Calculated properties

Formula & Symmetry & System & Method & Remark & Result \\
\hline
β-trisilicon tetranitride & - & carbon-oxygen pair ($\mathrm{C_{Si}}$–$\mathrm{O_{i}}$), charge -1, spin 1/2, about C1 symmetry, nucleus: N with 3 Si at 1.74 Å, 2.77 Å from the atom with the most spin & DD-PBE0 on HSE06 geometries & this charge is never the stable one & isotropic ¹⁴N hfcc 4.44 MHz; dipolar hyperfine coupling T of ¹⁴N (A∥ = A$_{iso}$ + 2T) 3.07 MHz; quadrupolar coupling constant C$_Q$ for nitrogen-14 -2.08 MHz; net spin within the atom's Voronoi cell 0.051 electrons \\
sinoite (disilicon dinitride oxide) & - & silicon vacancy (VSi), charge +1, spin 1/2, about C1 symmetry, nucleus: N with 3 Si at 1.72 to 1.74 Å, 2.48 Å from the atom with the most spin & DD-PBE0 on HSE06 geometries & the state is in doubt & isotropic ¹⁴N hfcc 12.0 MHz; dipolar hyperfine coupling T of ¹⁴N (A∥ = A$_{iso}$ + 2T) 9.21 MHz; quadrupolar coupling constant C$_Q$ for nitrogen-14 -1.32 MHz; net spin within the atom's Voronoi cell 0.160 electrons \\
low quartz (silicon(IV) oxide) & - & nitrogen-nitrogen pair (NO–NO), charge +1, spin 1/2, about C1 symmetry, nucleus: N with 1 N at 1.38 Å and 2 Si at 1.85 to 1.86 Å, part of the defect, 1.38 Å from the atom with the most spin & DD-PBE0 on HSE06 geometries & - & isotropic ¹⁴N hfcc 27.9 MHz; dipolar hyperfine coupling T of ¹⁴N (A∥ = A$_{iso}$ + 2T) 25.3 MHz; quadrupolar coupling constant C$_Q$ for nitrogen-14 3.92 MHz; net spin within the atom's Voronoi cell 0.462 electrons \\
c-boron nitride & - & boron vacancy (VB), charge -1, spin 1, about Cs symmetry, nucleus: N with 4 B at 1.56 to 1.58 Å, 2.44 Å from the atom with the most spin, mean of 2 alike & DD-PBE0 on HSE06 geometries & - & isotropic ¹⁴N hfcc 3.44 MHz; dipolar hyperfine coupling T of ¹⁴N (A∥ = A$_{iso}$ + 2T) 1.19 MHz; quadrupolar coupling constant C$_Q$ for nitrogen-14 0.12 MHz; net spin within the atom's Voronoi cell 0.036 electrons \\
wurtzite AlN & P63mc & C on Al's site, charge -2, spin 1/2, about Cs symmetry, nucleus: N with 1 C at 1.53 Å and 3 Al at 1.88 to 1.95 Å, 1.53 Å from the atom with the most spin, mean of 2 alike & r²SCAN on HSE06 geometries & this charge is never the stable one; in a test radical the isotropic part was over 25% off the all-electron value & isotropic ¹⁴N hfcc 6.09 MHz; dipolar hyperfine coupling T of ¹⁴N (A∥ = A$_{iso}$ + 2T) 3.15 MHz \\
wurtzite GaN & P63mc & N on Ga's site, charge -1, spin 1/2, about Cs symmetry, nucleus: N with 2 N at 1.46 Å, part of the defect and with the most spin & PBEsol on HSE06 geometries & - & isotropic ¹⁴N hfcc 30.1 MHz; dipolar hyperfine coupling T of ¹⁴N (A∥ = A$_{iso}$ + 2T) 34.0 MHz; quadrupolar coupling constant C$_Q$ for nitrogen-14 4.41 MHz; net spin within the atom's Voronoi cell 0.597 electrons \\